First-principles data

| formula | symmetry | theory | orientationally averaged effective hole mass (harmonic average) [m_e] |
|---|---|---|---|
| KGeAs | R3m | r2SCAN meta-GGA | 0.333 |